r2SCAN+U gives HgCrMoF₆ (space group P-31c) a magnetic moment of 0.67 μB/atom.